Computed values

Formula & Space group & Case & Method & Calculated energy band gap [eV] \\
\hline
Ta2AuAl & P4/mmm & (110) surface, 4.0 Å film & LDA & 0.00 \\